Computed values

Q: What does PBEsol on HSE06 geometries give for a vacancy of N in wurtzite AlN (space group P63mc) (charge -2, spin 1/2, about Cs symmetry, nucleus: Al with 3 N at 2.02 to 2.04 Å, with the most spin)?
A: The quadrupole coupling constant C$_Q$(²⁷Al) is 3.11 MHz and the spin density integrated over the atom's Voronoi cell is 0.202 electrons.

Task: estimate the DD-PBE0 on HSE06 geometries result for interstitial Fe in α-Al2O3 (space group R-3c) (charge -1, spin 1/2, about C1 symmetry, nucleus: Al with 4 O at 1.78 to 2.20 Å and 1 Fe at 2.14 Å, 2.14 Å from the atom with the most spin) (remark: this charge is never the stable one).
Answer: quadrupole coupling constant C$_Q$(²⁷Al) -20.1 MHz and spin density integrated over the atom's Voronoi cell -0.097 electrons